First-principles data

crystal	symmetry	method	least direct gap by G0W0 from r2SCAN [eV]	excess of the least direct gap over the band gap by G0W0 from r2SCAN [eV]
KO2Sc	R-3m	G0W0@r2SCAN	6.85	0.55